amorphous In-Ga-Zn oxide (In:Ga:Zn = 4:2:3), In atom (bonded to 5 O; 3.19 Å from the defect) at an O vacancy holding one H (charge -1; as H on metal; the missing O was bonded to 1 In, 1 Ga and 2 Zn; nearest metals Ga at 1.7 Å, Zn at 1.9 Å, Zn at 1.9 Å, In at 2.6 Å and Ga at 3.2 Å)
functional: r2SCAN meta-GGA
remark: not checked against measurements; a learned potential made the glass; metals trap two of the electrons, and in HSE06 such forms are almost never as stable as charge +1; without the cell's charged background, about 0.2 eV higher per unit of positive charge; with the core hole its sign may differ
initial-state In 1s binding-energy shift (relative to its element's mean in the defect-free film): -0.10 eV
initial-state In 1s binding-energy shift (relative to the same atom without the defect): 0.00 eV

non-crystalline In-Zn oxide of metal composition In:Zn = 5:1, In atom (bonded to 4 O; to 5 O without the defect; 3.26 Å from the defect) at interstitial H (charge -1; as a hydroxyl; nearest metals In at 2.7 Å, In at 2.7 Å, In at 2.9 Å, In at 3.3 Å and In at 3.3 Å)
functional: r2SCAN meta-GGA
remark: not checked against measurements; a learned potential made the glass; metals trap two of the electrons, and in HSE06 such forms are almost never as stable as charge +1; includes a lasting rearrangement of the glass; without the cell's charged background, about 0.2 eV higher per unit of positive charge; with the core hole its sign may differ
initial-state In 1s binding-energy shift (relative to its element's mean in the defect-free film): 0.31 eV
initial-state In 1s binding-energy shift (relative to the same atom without the defect): 0.66 eV

In-Ga-Zn oxide (amorphous, 1:4:1 metal atomic ratio), In atom (with a share of the trapped electrons; neighbours O at 2.16, 2.17, 2.24 and 2.31 Å; nearest metal Ga at 2.94 Å; 1.8 Å from the defect) at an O vacancy holding one H (charge -1; as H on metal; the missing O was bonded to 1 In and 2 Ga; nearest metals In at 1.8 Å, Ga at 1.8 Å, Ga at 2.4 Å, Ga at 3.2 Å and Ga at 3.3 Å)
functional: r2SCAN meta-GGA
remark: not checked against measurements; a learned potential made the glass; metals trap two of the electrons, and in HSE06 such forms are almost never as stable as charge +1; without the cell's charged background, about 0.2 eV higher per unit of positive charge; with the core hole its sign may differ
initial-state In 1s binding-energy shift (relative to its element's mean in the defect-free film): 0.01 eV
initial-state In 1s binding-energy shift (relative to the same atom without the defect): 0.05 eV

non-crystalline In-Ga oxide of metal composition In:Ga = 1:2, In atom (bonded to 5 O; 3.85 Å from the defect) at interstitial H (charge -1; as a hydroxyl; nearest metals Ga at 2.5 Å, Ga at 2.6 Å, In at 2.7 Å, In at 3.2 Å and Ga at 3.2 Å)
functional: r2SCAN meta-GGA
remark: not checked against measurements; a learned potential made the glass; metals trap two of the electrons, and in HSE06 such forms are almost never as stable as charge +1; without the cell's charged background, about 0.2 eV higher per unit of positive charge; with the core hole its sign may differ
initial-state In 1s binding-energy shift (relative to its element's mean in the defect-free film): 0.20 eV
initial-state In 1s binding-energy shift (relative to the same atom without the defect): 0.07 eV

In-Ga-Zn oxide (amorphous, 1:3:6 metal atomic ratio), In atom (bonded to 5 O; to 6 O without the defect; 2.45 Å from the defect) at an O vacancy holding one H (charge -1; as H on metal; the missing O was bonded to 3 In and 1 Zn; nearest metals In at 2.1 Å, Zn at 2.3 Å, In at 2.4 Å, In at 2.4 Å and In at 3.1 Å)
functional: r2SCAN meta-GGA
remark: not checked against measurements; a learned potential made the glass; it may ionize in a larger cell; metals trap two of the electrons, and in HSE06 such forms are almost never as stable as charge +1; without the cell's charged background, about 0.2 eV higher per unit of positive charge; with the core hole its sign may differ
initial-state In 1s binding-energy shift (relative to its element's mean in the defect-free film): 0.01 eV
initial-state In 1s binding-energy shift (relative to the same atom without the defect): -0.01 eV

amorphous In-Ga-Zn oxide (In:Ga:Zn = 10:1:1), In atom (bonded to 5 O; to 6 O without the defect; 2.32 Å from the defect) at an O vacancy with one H 2.6 Å away (charge -1; as H on metal; the missing O was bonded to 3 In; the metals nearest to the vacant site are In at 1.9 Å, In at 2.2 Å, In at 2.3 Å, In at 2.9 Å and Zn at 3.2 Å)
functional: r2SCAN meta-GGA
remark: not checked against measurements; a learned potential made the glass; it may ionize in a larger cell; metals trap two of the electrons, and in HSE06 such forms are almost never as stable as charge +1; without the cell's charged background, about 0.2 eV higher per unit of positive charge; with the core hole its sign may differ
initial-state In 1s binding-energy shift (relative to its element's mean in the defect-free film): 0.23 eV
initial-state In 1s binding-energy shift (relative to the same atom without the defect): 0.41 eV

non-crystalline In-Zn oxide of metal composition In:Zn = 1:1, In atom (bonded to 6 O; 3.35 Å from the defect) at an O vacancy with one H 2.2 Å away (charge -1; as H on metal; the missing O was bonded to 2 In and 1 Zn; the metals nearest to the vacant site are In at 1.6 Å, In at 1.8 Å, Zn at 2.3 Å, In at 3.2 Å and In at 3.3 Å)
functional: r2SCAN meta-GGA
remark: not checked against measurements; a learned potential made the glass; the structure isn't a minimum in HSE06; it may ionize in a larger cell; metals trap two of the electrons, and in HSE06 such forms are almost never as stable as charge +1; without the cell's charged background, about 0.2 eV higher per unit of positive charge; with the core hole its sign may differ
initial-state In 1s binding-energy shift (relative to its element's mean in the defect-free film): -0.08 eV
initial-state In 1s binding-energy shift (relative to the same atom without the defect): -0.22 eV

amorphous In-Ga-Zn oxide (In:Ga:Zn = 3:1:1), In atom (neighbours O at 2.09, 2.11, 2.12, 2.16, 2.19 and 2.29 Å; nearest metal Zn at 3.25 Å; 2.58 Å from the defect) at interstitial H (charge +1; as a hydroxyl; nearest metals In at 2.6 Å, In at 2.6 Å, In at 2.6 Å, Ga at 2.7 Å and In at 2.8 Å)
functional: r2SCAN meta-GGA
remark: not checked against measurements; a learned potential made the glass; includes a lasting rearrangement of the glass; without the cell's charged background, about 0.2 eV higher per unit of positive charge; with the core hole its sign may differ
initial-state In 1s binding-energy shift (relative to its element's mean in the defect-free film): -0.10 eV
initial-state In 1s binding-energy shift (relative to the same atom without the defect): 0.33 eV

amorphous InGaZnO4 (cooled at 270 K/ps), In atom (with a share of the trapped electrons; neighbours O at 2.14, 2.24, 2.25 and 2.29 Å; nearest metal Ga at 2.77 Å; 2.11 Å from the defect) at an O vacancy holding one H (charge -1; as H on metal; the missing O was bonded to 1 In, 1 Ga and 2 Zn; nearest metals Ga at 1.7 Å, Zn at 1.9 Å, In at 2.1 Å, Zn at 2.2 Å and Zn at 3.4 Å)
functional: r2SCAN meta-GGA
remark: not checked against measurements; a learned potential made the glass; metals trap two of the electrons, and in HSE06 such forms are almost never as stable as charge +1; without the cell's charged background, about 0.2 eV higher per unit of positive charge; with the core hole its sign may differ
initial-state In 1s binding-energy shift (relative to its element's mean in the defect-free film): 0.46 eV
initial-state In 1s binding-energy shift (relative to the same atom without the defect): 0.25 eV

In-Ga-Zn oxide (amorphous, 2:1:3 metal atomic ratio), In atom (with a share of the trapped electrons; neighbours O at 2.08, 2.22, 2.26, 2.45 and 2.46 Å; nearest metal Zn at 2.58 Å; 4.91 Å from the defect) at interstitial H (charge -1; as a hydroxyl; nearest metals Zn at 2.4 Å, Ga at 2.4 Å, Zn at 2.4 Å, Zn at 2.7 Å and Ga at 3.1 Å)
functional: r2SCAN meta-GGA
remark: not checked against measurements; a learned potential made the glass; it may ionize in a larger cell; metals trap two of the electrons, and in HSE06 such forms are almost never as stable as charge +1; without the cell's charged background, about 0.2 eV higher per unit of positive charge; with the core hole its sign may differ
initial-state In 1s binding-energy shift (relative to its element's mean in the defect-free film): -0.24 eV
initial-state In 1s binding-energy shift (relative to the same atom without the defect): -0.36 eV

amorphous In-Ga-Zn oxide (In:Ga:Zn = 1:3:2), In atom (with a share of the trapped electrons; neighbours O at 2.13, 2.17 and 2.17 Å; nearest metal In at 2.90 Å; 3.88 Å from the defect) at interstitial H (charge -1; as a hydroxyl; nearest metals Zn at 2.6 Å, Zn at 2.7 Å, Ga at 2.7 Å, In at 2.8 Å and Ga at 2.9 Å)
functional: r2SCAN meta-GGA
remark: not checked against measurements; a learned potential made the glass; metals trap two of the electrons, and in HSE06 such forms are almost never as stable as charge +1; without the cell's charged background, about 0.2 eV higher per unit of positive charge; with the core hole its sign may differ
initial-state In 1s binding-energy shift (relative to its element's mean in the defect-free film): 0.39 eV
initial-state In 1s binding-energy shift (relative to the same atom without the defect): 0.35 eV

amorphous In-Ga oxide (In:Ga = 1:5), In atom (bonded to 6 O; 2.77 Å from the defect) at an O vacancy holding two H (charge +2; as one H on metal and a hydroxyl; the missing O was bonded to 1 In and 2 Ga; nearest metals Ga at 1.8 Å, Ga at 1.9 Å, In at 2.3 Å, Ga at 3.1 Å and Ga at 3.3 Å)
functional: r2SCAN meta-GGA
remark: not checked against measurements; a learned potential made the glass; without the cell's charged background, about 0.2 eV higher per unit of positive charge; with the core hole its sign may differ
initial-state In 1s binding-energy shift (relative to its element's mean in the defect-free film): -0.11 eV
initial-state In 1s binding-energy shift (relative to the same atom without the defect): 0.17 eV

amorphous In-Ga-Zn oxide (In:Ga:Zn = 1:1:2), In atom (bonded to 5 O; to 6 O without the defect; 2.39 Å from the defect) at an O vacancy (charge +2; the missing O was bonded to 1 In and 2 Ga; nearest metals Ga at 1.8 Å, In at 2.4 Å, Ga at 2.7 Å, Ga at 3.2 Å and In at 3.6 Å)
functional: r2SCAN meta-GGA
remark: not checked against measurements; a learned potential made the glass; without the cell's charged background, about 0.2 eV higher per unit of positive charge; with the core hole its sign may differ
initial-state In 1s binding-energy shift (relative to its element's mean in the defect-free film): 0.04 eV
initial-state In 1s binding-energy shift (relative to the same atom without the defect): 0.36 eV

amorphous In2O3, In atom (bonded to 5 O; 2.61 Å from the defect) at interstitial H (charge +1; as a hydroxyl; nearest metals In at 2.6 Å, In at 2.6 Å, In at 2.6 Å, In at 2.7 Å and In at 2.8 Å)
functional: r2SCAN meta-GGA
remark: not checked against measurements; a learned potential made the glass; without the cell's charged background, about 0.2 eV higher per unit of positive charge; with the core hole its sign may differ
initial-state In 1s binding-energy shift (relative to its element's mean in the defect-free film): 0.25 eV
initial-state In 1s binding-energy shift (relative to the same atom without the defect): 0.17 eV

non-crystalline In-Ga oxide of metal composition In:Ga = 1:1, In atom (bonded to 5 O and 1 H; to 5 O without the defect; 2.23 Å from the defect) at interstitial H (charge -1; as H on metal; nearest metals In at 1.8 Å, In at 2.2 Å, In at 2.5 Å, Ga at 3.0 Å and Ga at 3.2 Å)
functional: r2SCAN meta-GGA
remark: not checked against measurements; a learned potential made the glass; usually not the lowest form at this charge; without the cell's charged background, about 0.2 eV higher per unit of positive charge; with the core hole its sign may differ
initial-state In 1s binding-energy shift (relative to its element's mean in the defect-free film): -0.07 eV
initial-state In 1s binding-energy shift (relative to the same atom without the defect): 0.00 eV

In-Ga-Zn oxide (amorphous, 3:2:1 metal atomic ratio), In atom (bonded to 6 O; 3.78 Å from the defect) at an O vacancy with one H 2.3 Å away (charge -1; as H on metal; the missing O was bonded to 2 In and 2 Ga; the metals nearest to the vacant site are In at 1.8 Å, Ga at 2.2 Å, In at 2.4 Å, Ga at 2.4 Å and In at 2.8 Å)
functional: r2SCAN meta-GGA
remark: not checked against measurements; a learned potential made the glass; metals trap two of the electrons, and in HSE06 such forms are almost never as stable as charge +1; without the cell's charged background, about 0.2 eV higher per unit of positive charge; with the core hole its sign may differ
initial-state In 1s binding-energy shift (relative to its element's mean in the defect-free film): 0.27 eV
initial-state In 1s binding-energy shift (relative to the same atom without the defect): 0.07 eV